Calculated properties

compound  space group  case  theory  result
Cu3Au-type Pt3Sn  -  Ru dopant on a Sn site, sublattice concentration 1/8  DFT-HSE06  DOS near EF (about ±0.4 eV) 0.308 states/eV per atom; degree of spin polarisation around EF -15.34 %; maximum atom-resolved spin moment 3.096 Bohr magnetons
tetragonal Sr5Ge3  I4/mcm  As dopant on a Ge site (9-fold site), sublattice concentration 1/12  rev-vdW-DF2  DOS near EF (about ±0.4 eV) 0.431 states/eV per atom
monoclinic RhAu2Bi4  C2/m  -  HISS  DOS near EF (about ±0.4 eV) 0.376 states/eV per atom
hexagonal ZrAuIn  P6_3mc  W dopant on a Zr site, sublattice concentration 1/12  DFT-PBEsol  DOS near EF (about ±0.4 eV) 0.500 states/eV per atom
La2ScPdO6  C2/m  S substituting for O (4-fold site), 1 in 18  DFT-PBEsol  DOS near EF (about ±0.4 eV) 0.253 states/eV per atom
K2NiF4-type Sr2RuO4  -  P dopant on an O site (next to 1 Ru), sublattice concentration 1/20  DFT (LDA)  DOS near EF (about ±0.4 eV) 0.584 states/eV per atom
tetragonal Ba3SrMg4  P4/mmm  -  WC  DOS near EF (about ±0.4 eV) 0.880 states/eV per atom
Cu2ZnAl2  P2/c  Mg substituting for Zn, 1 in 6  DFT-PBEsol  DOS near EF (about ±0.4 eV) 0.240 states/eV per atom